low-density amorphous InGaZnO₄ (4.75 g/cm³), Ga atom (bonded to 4 O; 3.79 Å from the defect) at interstitial H (charge -1; as a hydroxyl; nearest metals Zn at 2.4 Å, Zn at 2.4 Å, Zn at 2.5 Å, Zn at 2.5 Å and Ga at 2.6 Å)
functional: LAK on r2SCAN geometries
remark: such values missed their lab check; a learned potential made the glass; it may ionize in a larger cell; metals trap two of the electrons, and in HSE06 such forms are almost never as stable as charge +1; the sign means little, as η is near 1
⁷¹Ga C_Q: -13.9 MHz